EAM (force field) predicts that W4Mo in Fmmm (-1% biaxial strain in the (100) plane) has a V/N of 15.7 Å^3/atom. AM05 predicts that Hf2Ag in I4/mmm (-1.5% biaxial strain in the (001) plane) has a V/N of 19.7 Å^3/atom.